| crystal | symmetry | functional | remark | Fermi velocity averaged over the Fermi surface [10⁵ m/s] |
|---|---|---|---|---|
| ordered Ba0.5Sr0.25Ca0.25 | F-43m | HSE06 | doubtful | 2.325 |
| HfZrRuRh | F-43m | r2SCAN+rVV10+SOC | doubtful | 4.030 |
| InRuSc2 | P4/mmm | v2-sregTM | doubtful | 5.573 |
| BiCdSb | P3m1 | PBEsol | doubtful | 7.935 |